Computed values

Mg4CGe (space group P4/mmm)
functional: DFT (PBEsol)
min. optical phonon freq. at Γ (imag. as negative): 102.9 cm^-1

LaSc5GaN7 (space group Cm)
functional: PET-OMat-S+D3(BJ) (machine-learned potential)
min. optical phonon freq. at Γ (imag. as negative): 92.67 cm^-1

ScY (space group P-6m2, no. 187), under biaxial strain of +1.2% in the (0001) plane
functional: DFT (PBE)
min. optical phonon freq. at Γ (imag. as negative): 113.9 cm^-1

ordered Sn0.125Si0.875 (space group Pmm2, no. 25)
functional: PET-OMAD-S (machine-learned potential)
min. optical phonon freq. at Γ (imag. as negative): 70.37 cm^-1

ordered Mg0.375Cd0.625O (space group Pm, no. 6)
functional: SevenNet-0 (machine-learned potential)
min. optical phonon freq. at Γ (imag. as negative): 42.12 cm^-1

V2LaLiO7 (space group I-4m2, no. 119)
functional: PET-OMat-S (machine-learned potential)
min. optical phonon freq. at Γ (imag. as negative): -228.1 cm^-1

Al4PAsSb2 (space group Cm)
functional: DFT (PBEsol)
min. optical phonon freq. at Γ (imag. as negative): 52.31 cm^-1

MgGeN2 (space group R-3m, no. 166)
functional: DFT (PBE)
min. optical phonon freq. at Γ (imag. as negative): 215.4 cm^-1

ordered Ga0.75Al0.25As (space group P3m1, no. 156), -1.5% [0001] uniaxial strain
functional: GFN1-xTB (tight binding)
min. optical phonon freq. at Γ (imag. as negative): 39.51 cm^-1

PbGe15 (space group P3m1)
functional: GFN1-xTB (tight binding)
min. optical phonon freq. at Γ (imag. as negative): 21.42 cm^-1

MgIr2O4 (space group Fd-3m), +3% biaxial strain in the (001) plane, other dimensions held
functional: PET-OMAD-S (machine-learned potential)
min. optical phonon freq. at Γ (imag. as negative): 123.8 cm^-1

ordered Cd0.75Zn0.25S (space group P3m1, no. 156), lattice fixed to that of Cd3ZnSe4
functional: DFT (PBE)
min. optical phonon freq. at Γ (imag. as negative): 36.53 cm^-1